Compound; Symmetry; Functional; Remark; Slowest magnon speed [km/s]
AgFeCaP; P4/nmm; r2SCAN meta-GGA; With all its spins parallel, the crystal lies 80 meV per spin above this order in r2SCAN, which is far less than in the model. So its spins don't follow the model, and none of these values can be relied on; 35